{"compound": "hydroxylated anatase TiO2(001), with 4.7 terminal OH per nm²", "system": "reaction O-H* + Si2Cl6 → O-Si(SiCl3)Cl2* + HCl (first ligand exchange; SiCl3 = trichlorosilyl), 1.28 nm² cell", "method": "r²SCAN+rVV10", "remark": "this method missed its lab check on barriers; other bonds change too; the path ends above the lowest product, and the step's own rise may be far lower; the saddle may be that of another motion", "effective energy barrier including the desorption step (largest climb from any state to any later state) [eV]": 0.60}
{"compound": "OH-functionalized amorphous SiO₂ (4.1 groups/nm²)", "system": "reaction O-H* + O-Al(NMe2)2* → (O)2Al(NMe2)* + HNMe2 (later ligand exchange; following O-H* + Al(NMe2)3 → O-Al(NMe2)2* + HNMe2; the grafted Al is bonded to one O and one OH of the surface), 1.45 nm² surface cell", "method": "r²SCAN+rVV10", "remark": "this method missed its lab check on barriers; may be largely strain; one patch of a glass that a learned potential made; the path ends above the lowest product, and the step's own rise may be far lower", "overall Ea (max. rise from any state to a later state, incl. desorption) [eV]": 1.89}
{"compound": "outward fluorine transport at the (110)-oriented rhodium surface", "system": "fluorine at 1.6 atoms/nm², resurfacing from the most favorable site at most 2.15 Å deep to the most favorable surface site", "method": "rev-vdW-DF2", "remark": "not checked against measurements; a host atom moved far off its site; the saddle leads to a state with a displaced host atom", "ZPE-uncorrected overall barrier [eV]": 0.48, "ΔZPE‡ [eV]": -0.02, "rate prefactor ν at 300 °C [s⁻¹]": 5e+12}
{"compound": "OH-terminated β-Ga₂O₃(010) with 5.8 terminal OH/nm² plus 5.8 bridging OH/nm²", "system": "reaction O-H* + Sn(OMe)4 → O-Sn(OMe)3* + MeOH (first ligand exchange), surface cell area 1.37 nm²", "method": "HSE06-D3(BJ)//r²SCAN+rVV10", "remark": "r2SCAN+rVV10 missed its lab check on barriers; a higher saddle may lie on the way; other bonds change too; the path ends above the lowest product, and the step's own rise may be far lower", "effective energy barrier including the desorption step (largest climb from any state to any later state) [eV]": 2.77}
{"compound": "outward diffusion of O at the Ru(10-11) surface", "system": "the most weakly bound atom of an adsorbed layer of 10.6 O atoms/nm² (7 per cell), with the others left on the surface, from its most stable site 2.15 to 4.3 Å deep to that up to 2.15 Å deep", "method": "BEEF-vdW on rescaled rev-vdW-DF2 geometries", "remark": "not checked against measurements", "ZPE-uncorrected overall barrier [eV]": 1.35}
{"compound": "unterminated a-Al₂O₃ slab", "system": "etch step *OH + *OH → *O + H2O(g) (H2O forming from OH and a neighbouring OH; once the site has reacted with 2 HCl), O centre, initial bonds to H/Al/Al/Al of 0.97/1.85/1.88/2.40 Å, 0.97 Å bond ruptured, surface supercell of 1.11 nm²", "method": "r²SCAN+rVV10", "remark": "not checked against measurements; a higher saddle may lie on the way; includes a rearrangement after desorption; one patch of a glass that a learned potential made; the initial surface may have a lower form", "overall Ea (max. rise from any state to a later one, incl. desorption) [eV]": 2.10}
{"compound": "hydroxylated monoclinic HfO2(-111), with 2.3 terminal OH and 2.3 bridging OH per nm²", "system": "reaction O-H* + Sn(NMe2)4 → O-Sn(NMe2)3* + HNMe2 (first ligand exchange), 1.31 nm² cell", "method": "rev-vdW-DF2//r²SCAN+rVV10", "remark": "r2SCAN+rVV10 missed its lab check on barriers; the path ends above the lowest product, and the step's own rise may be far lower", "effective energy barrier including the desorption step (largest climb from any state to any later state) [eV]": 0.59}
{"compound": "InF₃ (011̄2) surface", "system": "ligand transfer F* + SiCl4 → Cl* + SiFCl3, which hands Cl to a top In atom (originally bonded to 6 F; already with 1 Cl in place of as many F), surface unit cell of 1.17 nm²", "method": "rev-vdW-DF2//r²SCAN+rVV10", "remark": "r2SCAN+rVV10 missed its lab check on barriers; a lower path may exist; other bonds change too; the product has a lower form", "overall activation barrier including product desorption (maximum energy increase from any state to a subsequent one) [eV]": 0.70}
{"compound": "F diffusion into the Mo(111) surface", "system": "5.8 F/nm² adlayer (3/cell), weakest-bound atom, subsurface ≤ 2.15 Å deep → 2.15–4.3 Å deep, most stable site of each range, rest on the surface", "method": "r²SCAN+rVV10 on rescaled rev-vdW-DF2 geometries", "remark": "not checked against measurements", "ZPE-uncorrected overall barrier [eV]": 0.29}
{"compound": "outward oxygen transport at the (111)-oriented iridium surface", "system": "15.5 oxygen adatoms per square nanometer (9 per cell), all left on the surface but the most weakly bound, which reaches its best buried site no deeper than 2.15 Å from its best site 2.15 to 4.3 Å down", "method": "r²SCAN+rVV10 on rescaled rev-vdW-DF2 geometries", "remark": "not checked against measurements; a lower route may have been missed; the saddle leads to a state with a displaced host atom", "ZPE-uncorrected overall barrier [eV]": 2.51}